bare Mo(110) versus amorphous SiO2 with 4.1 OH per nm², initial uptake of bis(ethylbenzene)molybdenum after the inhibitor butanal (100 Pa; a layer with a one-molecule gap in each cell wherever it stays), precursor at 10 Pa; transition-state theory on rev-vdW-DF2//r2SCAN+rVV10 (no better than guessing on published processes) (remark: this method missed its lab check on sticking probabilities; first steps on ideal surfaces, not a film's selectivity; one patch of a glass that a learned potential made; the limits are for a further step that takes 1 s or no time; the slab has a lower form; this approach missed its lab check on selectivity; uptake on Mo(110) may be too high; uptake on SiO2 is rough); minimum log10 ratio of the uptake rate on Mo(110) to that on SiO₂ at 150 °C -14.0; minimum log10 ratio of the uptake rate on Mo(110) to that on SiO₂ at 250 °C -11.4; minimum log10 ratio of the uptake rate on Mo(110) to that on SiO₂ at 350 °C -9.6; upper bound for the uptake rate on Mo(110) relative to that on SiO₂, as log10, at 150 °C -11.6; upper bound for the uptake rate on Mo(110) relative to that on SiO₂, as log10, at 250 °C -6.8; upper bound for the uptake rate on Mo(110) relative to that on SiO₂, as log10, at 350 °C -3.5